With DFT (r2SCAN), we obtain for Ba2 O6 Sn1 Ti1(210) surface (Fm-3m) a γ$_{surf}$ of 1.22 J m⁻².

With hybrid DFT (HSE06), we obtain for Cs1 Cu3 Se4 Ti1 (P2$_{1}$/m) a theoretical minimum direct band gap of 2.49 eV.

Calculations on double perovskite strontium copper tellurate (bands: r2scan) with constrained RPA (on r2SCAN's bands without spin) yield an on-site Coulomb repulsion U in the frontier d bands from constrained RPA of 2.3 eV, a U_cRPA/W for the frontier d states of 3.43 and an interionic electron-transfer cost normalised to the hopping-induced spread of the orbitals of 3.49.

With DFT (r2SCAN), we obtain for F6 Ge1 Zn1 (R-3) a shear modulus μ of 35 GPa and a tensile modulus of 79 GPa.

Calculations on Ge1 Pd1 Ti1(10-11) surface (P-62m) with DFT (r2SCAN) yield a γ$_{surf}$ of 1.70 J m⁻².

With DFT (r2SCAN), we obtain for Ga1 O3 Si1 (P1) (temperature: 300) a lattice thermal conductivity κ$_{L}$ in the c direction at 300 K from the phonon BTE with the r2SCAN functional of 0.97 W/(m·K).

Calculations on I1 O6 Sc1 Sr1 (P312) with DFT (r2SCAN) yield a mass density of 4.53 g/cc, a formation energy ΔE$_{cp}$ relative to the most competing phases of -42 meV per atom and a cohesive energy (E$_{coh}$) of 4.77 eV per atom.

With Meep, on PBEsol, we obtain for Co6 Sm3 Sn5 (Immm) (gap: HSE06) a reticle-induced offset in best focus between two pitches of 8.7 nm and a dense L/S contrast of the mask of 93.5 %.

Calculations on Al3 Ca3 O14 Sb1 Si2 (P321) with DFT (r2SCAN) yield a shear modulus μ of 50 GPa and a tensile modulus of 131 GPa.

Calculations on Ga1 Ir1 Sr2 (R3m) with DFT (r2SCAN) yield a width of the photon-energy interval showing hyperbolic behaviour of 0.00 eV, a chroma √(a*² + b*²) of 8, a CIELAB lightness of 73, an a* (+ red, − green) of -5, a colour coordinate b* of -7 and a minimum plasma frequency over polarization directions of 3.02 eV.

With DFT (r2SCAN), we obtain for monoclinic Fe$_{4}$Al$_{13}$(001) surface a γ$_{surf}$ of 1.60 J m⁻².

Calculations on La3AlBr3 (Pm-3m) with DFT (r2SCAN) yield an average volume per atom of 33.7 Å^3/atom.